First-principles data

## CuAlGeS4 (I-4), (110) surface, ending in half a plane of GeS2 over CuAlS2
r2SCAN results
surface energy: 0.66 J/m2

## BiGaPt2Zr2 (I-42d, No. 122), N at the Bi position, at the chemical potential limit most favorable to the defect
r2SCAN with HSE06 band edges results
defect formation energy at the valence band maximum (q = 0): 6.13 eV
defect formation energy at the valence band maximum (q = -1): 6.33 eV
defect formation energy at the valence band maximum (q = -2): 6.83 eV
defect formation energy at the valence band maximum (q = -3): 7.78 eV
defect formation energy at the valence band maximum (q = -4): 8.97 eV